formula, symmetry, case, method, remark, net magnetic moment of the simulation cell (spin only) [μB]
gamma2-Mn5Al8, R3m, "Ag substituting for Mn (next to 6 Al and 6 Mn), 1 in 10", DFT (r2SCAN), doubtful, 26.63